Computed values

threefold-coordinated C atom (Si_3≡C•) near the interface of SiO2 on polar 4H-SiC faces, 0.9 Å inside 4H-SiC from interface 2, SiO2/4H-SiC on the (000-1) C face by HISS (remark: one site in one model; the same calculation in HSE06 failed its lab check) → thermodynamic transition level ε(0/-1) relative to the 4H-SiC valence band maximum 2.27 eV